Calculated properties

formula & space group & theory & remark & formation energy [eV/atom] \\
\hline
monoclinic Zn$_2$CdC$_3$N$_6$ & C2/m & DFT (PBEsol) & - & 0.01 \\
orthorhombic Nb$_2$BC & Amm2 & r²SCAN+rVV10 & - & -0.42 \\
monoclinic LuScTi$_2$O$_7$ & C2 & r2SCAN meta-GGA & - & -3.59 \\
tetragonal Mg$_6$LaTi & P4/mmm & DFT-LDA & not the ground state; doubtful & 0.08 \\
VRuPt2 & P4/mmm & r2SCAN meta-GGA & doubtful & -0.43 \\
monoclinic Hg$_4$SSe$_3$ & Cm & PET-OMat-S+D3(BJ) (machine-learned potential) & - & -0.16 \\
tetragonal TiZn$_2$Si & P4/mmm & DFT (PBEsol) & - & -0.37 \\
Sn4GeTe5 & R-3m & DFT (PBEsol) & - & -0.25 \\
tetragonal HfIrRhSn & I$\bar{4}$m2 & r2SCAN meta-GGA & - & -0.77 \\
cubic SrPbAlNbO$_6$ & F$\bar{4}$3m & MACE-MPA-0 (machine-learned potential) & - & -2.68 \\
WPtRu & P4/nmm & DFT-LDA & doubtful: it includes the strain energy of another functional's geometry & -0.07 \\
tetragonal Ti$_2$Rh & I4/mmm & MS-B86bl & - & -0.67 \\